Computed values

the gas-phase dissociative electron attachment e⁻ + RuCl2(OH) → RuCl2 + OH⁻ by B2GP-PLYP-D3(BJ)//ωB97X-D3(BJ) (remark: not checked against measurements; a ground state's spin is unsure) -> thermochemical reaction threshold ΔE(0 K) 0.73 eV